Calculated properties

| Crystal | Case | Theory | Remark | Result |
|---|---|---|---|---|
| wurtzite ZnO with Mg on 25% of the cation sites, with the dopants filling whole columns along c | stress-free, Zn36Mg12O48 cell, single domain | HSE06 | the same calculation in r2SCAN+rVV10 missed its lab check | piezoelectric charge constant d33 11.4 pm/V; piezoelectric charge constant d31 -5.3 pm/V; piezoelectric charge constant d15 -9.5 pm/V; thin-film piezoelectric coefficient d33,f along c, substrate-clamped 6.15 pm/V |
| Ga/Nb co-substituted Pca2₁ ZrO₂ (Ga on 3.12% of cation sites, Nb on 3.12% of cation sites) | zero external stress, one Zr₃₀GaNbO₆₄ SQS supercell, one domain, index 1 for the long axis and 3 for the polar axis, pointing along P relative to fluorite | r2SCAN+rVV10 | not checked against measurements | piezoelectric charge constant d33 -2.6 pm/V; piezoelectric charge constant d31 -4.2 pm/V; piezoelectric charge constant d32 -3.4 pm/V; piezoelectric charge constant d15 -3.9 pm/V; piezoelectric charge constant d24 9.7 pm/V; thin-film piezoelectric coefficient d33,f along c, substrate-clamped -4.81 pm/V |
| polar orthorhombic (Pca21) Hf₀.₅Zr₀.₅O₂ with Dy on 12.5% of the cation sites and compensating vacancies on 3.12% of the O sites | zero external stress, one Hf₁₄Zr₁₄Dy₄O₆₂ SQS supercell, one domain, index 1 for the long axis and 3 for the polar axis, pointing along P relative to fluorite | r2SCAN+rVV10 | not checked against measurements; functionals disagree widely | piezoelectric charge constant d33 -1.4 pm/V; thin-film piezoelectric coefficient d33,f along c, substrate-clamped -1.85 pm/V |
| Gd/Ta co-substituted Pca2₁ ZrO₂ (Gd on 6.25% of cation sites, Ta on 6.25% of cation sites) | zero external stress, one Zr₂₈Gd₂Ta₂O₆₄ SQS supercell, one domain, index 1 for the long axis and 3 for the polar axis, pointing along P relative to fluorite | LDA | not checked against measurements | piezoelectric charge constant d33 -3.9 pm/V; piezoelectric charge constant d31 -0.8 pm/V; piezoelectric charge constant d32 -2.7 pm/V; piezoelectric charge constant d15 -1.8 pm/V; piezoelectric charge constant d24 9.7 pm/V; thin-film piezoelectric coefficient d33,f along c, substrate-clamped -5.14 pm/V |
| Ca-doped wurtzite Zn₀.₆₇Mg₀.₃₃O with Ca on 8.33% of cation sites | fully relaxed, single Zn₂₈Mg₁₆Ca₄O₄₈ SQS, single domain | LDA | the same calculation in r2SCAN+rVV10 missed its lab check | piezoelectric charge constant d33 22.2 pm/V; piezoelectric charge constant d31 -9.6 pm/V; piezoelectric charge constant d15 -11.6 pm/V; thin-film piezoelectric coefficient d33,f along c, substrate-clamped 9.68 pm/V |
| Li and Si co-doped wurtzite GaN (12.5% and 25% of cation sites, respectively) | fully relaxed, single Ga₃₀Si₁₂Li₆N₄₈ SQS, single domain | r2SCAN | the same calculation in r2SCAN+rVV10 missed its lab check | piezoelectric charge constant d33 2.5 pm/V; piezoelectric charge constant d31 -1.2 pm/V; piezoelectric charge constant d15 -2.3 pm/V; thin-film piezoelectric coefficient d33,f along c, substrate-clamped 1.90 pm/V |
| Gd-doped wurtzite Al₀.₆₇Sc₀.₃₃N with Gd on 2.08% of cation sites | fully relaxed, single Al₃₁Sc₁₆GdN₄₈ SQS, single domain | LDA | the same calculation in r2SCAN+rVV10 missed its lab check | piezoelectric charge constant d33 34.2 pm/V; piezoelectric charge constant d31 -12.2 pm/V; piezoelectric charge constant d15 -2.7 pm/V; thin-film piezoelectric coefficient d33,f along c, substrate-clamped 15.55 pm/V |
| La-doped wurtzite AlN with La on 8.33% of cation sites | fully relaxed, single Al₄₄La₄N₄₈ SQS, single domain | r2SCAN | the same calculation in r2SCAN+rVV10 missed its lab check | piezoelectric charge constant d33 5.9 pm/V; piezoelectric charge constant d31 -2.5 pm/V; piezoelectric charge constant d15 -4.3 pm/V; thin-film piezoelectric coefficient d33,f along c, substrate-clamped 4.31 pm/V |
| wurtzite AlN with Sr on 4.17% of the cation sites and Zr on 4.17% of the cation sites | stress-free, one quasi-random Al44Sr2Zr2N48 cell, single domain | PBEsol | the same calculation in r2SCAN+rVV10 missed its lab check | piezoelectric charge constant d33 8.3 pm/V; piezoelectric charge constant d31 -3.4 pm/V; piezoelectric charge constant d15 -3.9 pm/V; thin-film piezoelectric coefficient d33,f along c, substrate-clamped 5.84 pm/V |
| Sc-doped wurtzite AlN with Sc on 8.33% of cation sites | fully relaxed, single Al₄₄Sc₄N₄₈ SQS, single domain | HSE06 | - | piezoelectric charge constant d33 7.6 pm/V; piezoelectric charge constant d31 -3.0 pm/V; piezoelectric charge constant d15 -2.6 pm/V; thin-film piezoelectric coefficient d33,f along c, substrate-clamped 5.41 pm/V |
| polar orthorhombic (Pca21) HfO2 with La on 3.12% of the cation sites, Al on 3.12% of the cation sites and compensating vacancies on 1.56% of the O sites | stress-free, one quasi-random Hf30LaAlO63 cell, single domain, axis 1 the long one and 3 along the polarization as counted from fluorite | r2SCAN+rVV10 | not checked against measurements | piezoelectric charge constant d33 -3.0 pm/V; piezoelectric charge constant d31 -2.0 pm/V; piezoelectric charge constant d32 -2.6 pm/V; piezoelectric charge constant d15 -2.4 pm/V; piezoelectric charge constant d24 5.1 pm/V; thin-film piezoelectric coefficient d33,f along c, substrate-clamped -4.40 pm/V |
| wurtzite Ga0.75Sc0.25N with B on 12.5% of the cation sites | stress-free, one quasi-random Ga30Sc12B6N48 cell, single domain | r2SCAN+rVV10 | this method missed its lab check | piezoelectric charge constant d33 13.4 pm/V; piezoelectric charge constant d31 -5.0 pm/V; piezoelectric charge constant d15 -2.2 pm/V; thin-film piezoelectric coefficient d33,f along c, substrate-clamped 8.47 pm/V |
| polar orthorhombic (Pca21) Hf0.5Zr0.5O2 with Ge on 3.12% of the cation sites | stress-free, one quasi-random Zr16Hf15GeO64 cell, single domain, axis 1 the long one and 3 along the polarization as counted from fluorite | r2SCAN+rVV10 | not checked against measurements | piezoelectric charge constant d33 -2.3 pm/V; piezoelectric charge constant d31 -3.6 pm/V; piezoelectric charge constant d32 -2.3 pm/V; piezoelectric charge constant d15 -3.5 pm/V; piezoelectric charge constant d24 8.4 pm/V; thin-film piezoelectric coefficient d33,f along c, substrate-clamped -4.08 pm/V |
| Pca21-phase ZrO₂ with germanium on 6.25% of its cation sites and charge-uncompensated vacancies on 1.56% of its O sites | zero external stress, one Zr₃₀Ge₂O₆₃ SQS supercell, one domain, index 1 for the long axis and 3 for the polar axis, pointing along P relative to fluorite | LDA | not checked against measurements | piezoelectric charge constant d33 -3.9 pm/V; piezoelectric charge constant d31 -0.7 pm/V; piezoelectric charge constant d32 -3.1 pm/V; piezoelectric charge constant d15 -7.0 pm/V; piezoelectric charge constant d24 12.8 pm/V; thin-film piezoelectric coefficient d33,f along c, substrate-clamped -5.25 pm/V |
| Be and Sn co-doped wurtzite AlN (8.33% and 8.33% of cation sites, respectively) | fully relaxed, single Al₄₀Be₄Sn₄N₄₈ SQS, single domain | PBEsol | the same calculation in r2SCAN+rVV10 missed its lab check | piezoelectric charge constant d33 6.9 pm/V; piezoelectric charge constant d31 -2.8 pm/V; piezoelectric charge constant d15 -3.3 pm/V; thin-film piezoelectric coefficient d33,f along c, substrate-clamped 5.08 pm/V |
| polar orthorhombic (Pca21) ZrO2 with Nb on 6.25% of the cation sites and N on 3.12% of the anion sites | stress-free, one quasi-random Zr30Nb2O62N2 cell, single domain, axis 1 the long one and 3 along the polarization as counted from fluorite | HSE06 | not checked against measurements | piezoelectric charge constant d33 -1.4 pm/V; piezoelectric charge constant d31 -6.2 pm/V; piezoelectric charge constant d32 -3.0 pm/V; piezoelectric charge constant d15 -5.4 pm/V; piezoelectric charge constant d24 8.3 pm/V; thin-film piezoelectric coefficient d33,f along c, substrate-clamped -3.80 pm/V |